Ti<sub>4</sub>O<sub>5</sub> (space group I4/m) | r2SCAN+U | directionally averaged linear thermal expansion coefficient α<sub>L</sub> at 100 K 1.6 ppm/°C | directionally averaged linear thermal expansion coefficient α<sub>L</sub> at 200 K 5.0 ppm/°C | directionally averaged linear thermal expansion coefficient α<sub>L</sub> at 300 K 7.0 ppm/°C | directionally averaged linear thermal expansion coefficient α<sub>L</sub> at 400 K 8.0 ppm/°C | directionally averaged linear thermal expansion coefficient α<sub>L</sub> at 500 K 8.5 ppm/°C | directionally averaged linear thermal expansion coefficient α<sub>L</sub> at 700 K 9.0 ppm/°C
cadmium diarsenide (CdAs<sub>2</sub>) (space group I4<sub>1</sub>22) | r2SCAN+rVV10 | directionally averaged linear thermal expansion coefficient α<sub>L</sub> at 1000 K 8.6 ppm/°C | directionally averaged linear thermal expansion coefficient α<sub>L</sub> at 1300 K 8.6 ppm/°C
La<sub>3</sub>Ta<sub>2</sub>N<sub>6</sub> (space group I4/mmm) | DFT (r2SCAN) | directionally averaged linear thermal expansion coefficient α<sub>L</sub> at 1000 K 9.2 ppm/°C | directionally averaged linear thermal expansion coefficient α<sub>L</sub> at 1300 K 9.3 ppm/°C
platinum digermanide (PtGe<sub>2</sub>) (space group Pnnm) | DFT (r2SCAN) | directionally averaged linear thermal expansion coefficient α<sub>L</sub> at 100 K 10.4 ppm/°C | directionally averaged linear thermal expansion coefficient α<sub>L</sub> at 200 K 13.4 ppm/°C | directionally averaged linear thermal expansion coefficient α<sub>L</sub> at 300 K 14.2 ppm/°C | directionally averaged linear thermal expansion coefficient α<sub>L</sub> at 400 K 14.6 ppm/°C
MgTi<sub>2</sub>O<sub>4</sub> (space group I4<sub>1</sub>/a) | r2SCAN+U | directionally averaged linear thermal expansion coefficient α<sub>L</sub> at 1000 K 7.5 ppm/°C | directionally averaged linear thermal expansion coefficient α<sub>L</sub> at 1300 K 7.6 ppm/°C
Ruddlesden-Popper Ba<sub>2</sub>ZrO<sub>4</sub> (space group I4/mmm) | DFT (r2SCAN) | directionally averaged linear thermal expansion coefficient α<sub>L</sub> at 100 K 7.2 ppm/°C | directionally averaged linear thermal expansion coefficient α<sub>L</sub> at 200 K 9.4 ppm/°C | directionally averaged linear thermal expansion coefficient α<sub>L</sub> at 300 K 10.3 ppm/°C | directionally averaged linear thermal expansion coefficient α<sub>L</sub> at 400 K 10.8 ppm/°C | directionally averaged linear thermal expansion coefficient α<sub>L</sub> at 500 K 11.1 ppm/°C | directionally averaged linear thermal expansion coefficient α<sub>L</sub> at 700 K 11.3 ppm/°C
ordered ZnSe<sub>0.8</sub>S<sub>0.2</sub> (space group R3m) | DFT (r2SCAN) | directionally averaged linear thermal expansion coefficient α<sub>L</sub> at 100 K 3.6 ppm/°C | directionally averaged linear thermal expansion coefficient α<sub>L</sub> at 200 K 6.9 ppm/°C | directionally averaged linear thermal expansion coefficient α<sub>L</sub> at 300 K 7.8 ppm/°C | directionally averaged linear thermal expansion coefficient α<sub>L</sub> at 400 K 8.1 ppm/°C | directionally averaged linear thermal expansion coefficient α<sub>L</sub> at 500 K 8.3 ppm/°C | directionally averaged linear thermal expansion coefficient α<sub>L</sub> at 700 K 8.4 ppm/°C
ordered In<sub>0.5</sub>Ga<sub>0.5</sub>N (space group I-42d) | DFT (r2SCAN) | directionally averaged linear thermal expansion coefficient α<sub>L</sub> at 1300 K 6.0 ppm/°C
ordered Cd<sub>0.75</sub>Zn<sub>0.25</sub>Te (space group P-43m) | r2SCAN+rVV10 | directionally averaged linear thermal expansion coefficient α<sub>L</sub> at 1000 K 6.3 ppm/°C | directionally averaged linear thermal expansion coefficient α<sub>L</sub> at 1300 K 6.4 ppm/°C
dirhodium phosphide (Rh<sub>2</sub>P) (space group Fm-3m) | DFT (r2SCAN) | directionally averaged linear thermal expansion coefficient α<sub>L</sub> at 1000 K 8.7 ppm/°C | directionally averaged linear thermal expansion coefficient α<sub>L</sub> at 1300 K 8.8 ppm/°C
MnFe<sub>2</sub>Sn<sub>3</sub> (space group Cmmm) | DFT (r2SCAN) | directionally averaged linear thermal expansion coefficient α<sub>L</sub> at 100 K 12.1 ppm/°C | directionally averaged linear thermal expansion coefficient α<sub>L</sub> at 200 K 16.4 ppm/°C | directionally averaged linear thermal expansion coefficient α<sub>L</sub> at 300 K 17.6 ppm/°C | directionally averaged linear thermal expansion coefficient α<sub>L</sub> at 400 K 18.0 ppm/°C | directionally averaged linear thermal expansion coefficient α<sub>L</sub> at 500 K 18.2 ppm/°C | directionally averaged linear thermal expansion coefficient α<sub>L</sub> at 700 K 18.4 ppm/°C
CuAu-ordered In<sub>0.5</sub>Ga<sub>0.5</sub>P (space group P-4m2) | DFT (r2SCAN) | directionally averaged linear thermal expansion coefficient α<sub>L</sub> at 1000 K 6.3 ppm/°C | directionally averaged linear thermal expansion coefficient α<sub>L</sub> at 1300 K 6.3 ppm/°C
GaAlO<sub>3</sub> (space group R32) | DFT (r2SCAN) | directionally averaged linear thermal expansion coefficient α<sub>L</sub> at 1000 K 8.8 ppm/°C | directionally averaged linear thermal expansion coefficient α<sub>L</sub> at 1300 K 9.0 ppm/°C
tetragonal diplatinum silicide | DFT (r2SCAN) | directionally averaged linear thermal expansion coefficient α<sub>L</sub> at 1000 K 8.9 ppm/°C | directionally averaged linear thermal expansion coefficient α<sub>L</sub> at 1300 K 9.0 ppm/°C
CuMgVO4 (space group Cmcm) | DFT (r2SCAN) | directionally averaged linear thermal expansion coefficient α<sub>L</sub> at 1000 K 15.1 ppm/°C
BaZn2(BO3)2 (space group P212121) | DFT (r2SCAN) | directionally averaged linear thermal expansion coefficient α<sub>L</sub> at 1000 K 9.5 ppm/°C | directionally averaged linear thermal expansion coefficient α<sub>L</sub> at 1300 K 9.6 ppm/°C